Task: estimate the r²SCAN+rVV10 result for Au(111) on top of TaN-terminated ε-Fe2N-structured Ta2N(−12−11).
Answer: work of interfacial separation per unit area 3.07 J m⁻², Young's contact angle 0 ° and equilibrium interfacial distance d0 2.23 Å

Q: What does r²SCAN+rVV10 give for Im-3m Ta(111) on Fm-3m Cs2SnCl6(111), fit 3?
A: The shortest nearest-neighbor distance across the interface is 2.41 Å and the interface dipole (ID) is 0.358 eV.

Q: What does r²SCAN give for orthorhombic HfZr2N [Cmc2_1]?
A: The atomic volume is 18 A^3/atom.

Q: What does r²SCAN+rVV10 with HSE06 band edges give for a vertical HfNI/Bi2Te3 heterostructure of monolayers?
A: The conduction band offset (HfNI relative to Bi2Te3) is 1.11 eV.

Task: estimate the a dielectric-dependent hybrid with spin–orbit coupling result for β-Al0.5In0.25Ga1.25O3/β-Al0.5In0.5GaO3 on β-Ga2O3(010) (remark: this method failed a lab check: barrier for holes).
Answer: valence band offset (β-Al0.5In0.25Ga1.25O3 relative to β-Al0.5In0.5GaO3) -0.134 eV

Q: What does r²SCAN+rVV10 give for Pt(001) on top of antifluorite-structured Li2O(111)?
A: The equilibrium interfacial distance d0 is 1.95 Å.

Q: What does r²SCAN+rVV10 give for Fm-3m Pd(100) on Fm-3m Cu(100), fit 4?
A: The interface separation energy is 3.67 J m⁻², the shortest nearest-neighbor distance across the interface is 2.38 Å and the work function difference (Pd minus Cu) is 0.677 eV.

Task: estimate the r²SCAN result for half-Heusler ScNiSb [F-43m].
Answer: adhesion work on the Ag(001) surface (r2SCAN meta-GGA) 1.51 J m⁻²

Task: estimate the r²SCAN+rVV10 result for Au(001) on top of anti-CdI2-structured Nb2C(01−12).
Answer: work of interfacial separation per unit area 3.42 J m⁻², work of adhesion (limited to the metal's work of cohesion) 2.79 J m⁻², Young's contact angle 0 ° and equilibrium interfacial distance d0 1.77 Å

Task: estimate the r²SCAN+rVV10 result for R-3m RbNdS2(10-14) on I4/mmm La2O2Te(103).
Answer: interface separation energy 1.02 J m⁻², shortest nearest-neighbor distance across the interface 2.36 Å and interface dipole (ID) -0.482 eV

Q: What does TASK give for rock salt BaO?
A: The calculated smallest vertical gap minus fundamental gap at the TASK level is 0.00 eV.

Q: What does dielectric-dependent PBE0 give for amorphous Al0.9Ho0.1O1.29N0.14 on GaN (remark: a learned potential made the glass; 4f levels left out)?
A: The calculated insulator band gap is 6.32 eV.

Task: estimate the r²SCAN+rVV10 result for Mg3Sb2(0001) [P-3m1] on a Sr2Ta2O7(010) [Cmcm] substrate.
Answer: interface separation energy 1.07 J m⁻², shortest nearest-neighbor distance across the interface 2.01 Å and interface dipole (ID) 0.353 eV

Task: estimate the r²SCAN+rVV10 result for Nb3B4(001) [Immm] on a CsAuCl3(001) [I4/mmm] substrate (remark: this method failed a lab check: work of separation).
Answer: interface separation energy 2.63 J m⁻²

Q: What does r²SCAN+rVV10 with HSE06 band edges give for the Ca3SnO(110) [Pm-3m]/SrTe(100) [Fm-3m] interface, fit 2?
A: The valence band offset (Ca3SnO relative to SrTe) is 2.50 eV and the conduction band offset (Ca3SnO relative to SrTe) is 0.538 eV.

Task: estimate the r²SCAN+rVV10 with HSE06 band edges result for the SrTiO3(110) [Pm-3m]/Pb2ZrTiO6(110) [I4mm] [perovskite (100)] interface.
Answer: valence band offset (SrTiO3 relative to Pb2ZrTiO6) -1.72 eV

Task: estimate the HSE06 with spin–orbit coupling result for the junction between Ge and AlAs0.1875P0.5625Sb0.25, pseudomorphic on GaAs(110).
Answer: valence band offset (Ge relative to AlAs0.1875P0.5625Sb0.25) 0.989 eV, calculated energy gap of Ge 0.711 eV and calculated energy gap of AlAs0.1875P0.5625Sb0.25 1.52 eV

Task: estimate the r²SCAN+rVV10 result for Ru(0001) [P6_3/mmc] on a Te2O5(001) [P2_1] substrate (remark: this method failed a lab check: work of separation).
Answer: interface separation energy 1.36 J m⁻²

Q: What does r²SCAN+rVV10 with HSE06 band edges give for the BaZrO3(110) [Pm-3m]/BaSnO3(110) [Pm-3m] interface, fit 2?
A: The valence band offset (BaZrO3 relative to BaSnO3) is 0.196 eV and the conduction band offset (BaZrO3 relative to BaSnO3) is 2.29 eV.

Task: estimate the r²SCAN with HSE06 band edges result for the CrNb/amorphous HfO2 interface (remark: a learned potential made the glass; doubtful).
Answer: barrier height ΦBp 4.15 eV

Q: What does r²SCAN+rVV10 with HSE06 band edges give for P63/mmc Mg(0001) on Fd-3m Ge(110), fit 4 (remark: this method failed a lab check: a barrier's change between two metals on one substrate)?
A: The barrier height ΦBn is 0.547 eV and the barrier height ΦBp is 0.124 eV.

Task: estimate the r²SCAN+rVV10 result for AuZn(100) [Pm-3m] on a Tl2BeF4(001) [Pnma] substrate (remark: this method failed a lab check: work of separation).
Answer: interface separation energy 0.546 J m⁻²

Task: estimate the r²SCAN+rVV10 with HSE06 band edges result for P41212 TeO2(101) on P63/mmc BN(0001).
Answer: valence band offset (TeO2 relative to BN) -0.185 eV and conduction band offset (TeO2 relative to BN) -1.58 eV

Q: What does r²SCAN+rVV10 give for Ag(111) [Fm-3m] on a CuCl(110) [F-43m] substrate?
A: The shortest nearest-neighbor distance across the interface is 2.59 Å and the interface dipole (ID) is -0.532 eV.

Task: estimate the r²SCAN result for the (100) surface of Fe10AlB3 [Fm-3m].
Answer: surface energy σ 2.5 J m⁻²

Q: What does r²SCAN give for orthorhombic La3AsO6 [Cmc2_1]?
A: The ρ is 5.75 g/cm3, the energy relative to competing phases is 43 meV/atom and the E_coh is 6.30 eV per atom.

Q: What does r²SCAN+rVV10 give for ZrNi3(0001) [P6_3/mmc] on an InSe(0001) [P-6m2] substrate?
A: The shortest nearest-neighbor distance across the interface is 2.27 Å and the interface dipole (ID) is -0.184 eV.

Task: estimate the r²SCAN+rVV10 with HSE06 band edges result for the Nb(110) [Im-3m]/AlAs(110) [F-43m] interface (remark: this method failed a lab check: a barrier's change between two metals on one substrate).
Answer: barrier height ΦBn 0.743 eV and barrier height ΦBp 1.24 eV

Task: estimate the r²SCAN+rVV10 result for C(0001) [P6_3/mmc] on an AlN(10-10) [P6_3mc] substrate.
Answer: shortest nearest-neighbor distance across the interface 3.02 Å and interface dipole (ID) -0.628 eV

Task: estimate the HSE06 with spin–orbit coupling result for the junction between Ge and Ga0.3125Al0.6875As, pseudomorphic on Ge(110) (remark: this method failed a lab check: barrier for electrons).
Answer: conduction band offset (Ga0.3125Al0.6875As relative to Ge) 0.189 eV

Task: estimate the r²SCAN+rVV10 with HSE06 band edges result for P-3m1 La2O3(0001) on F-43m AlAs(111)A.
Answer: valence band offset (La2O3 relative to AlAs) -3.06 eV and conduction band offset (La2O3 relative to AlAs) 0.237 eV

Task: estimate the r²SCAN result for the IrRu/amorphous Al2O3 interface (remark: a learned potential made the glass).
Answer: vacuum work function of the separated metal slab 4.75 eV and unrelaxed work of separation 1.62 J m⁻²